{"compound": "CoCu2Ni2", "space_group": "C2", "method": "SOGGA", "calculated E_gap [eV]": 0.00}
{"compound": "Ga2NiRhSr", "space_group": "I-4m2", "system": "(1 0 0) surface, d_slab = 6.2 Å", "method": "PBEsol+DMFT", "calculated E_gap [eV]": 0.00}